First-principles data

NbTiO₄ (space group F222); HSE03; theoretical band gap: 0.00 eV